Computed values

When ordered PtCoGe0.5Si1.5 (space group Pm) is calculated with PET-OMat-S (machine-learned potential) (remark: without LO-TO splitting), the highest phonon wavenumber at q = 0 (without LO–TO splitting) is 397 cm-1.